| Compound | Space group | Theory | Remark | Excess enthalpy over a mechanical mixture of P2/m Rb$_{2}$TlInO$_{4}$ and P2/m Cs$_{2}$TlInO$_{4}$ [meV atom⁻¹] |
|---|---|---|---|---|
| CsRbTlInO$_{4}$ | P2/m | PBEsol+D3(BJ) | doubtful: it includes the strain energy of another functional's geometry | 0.205 |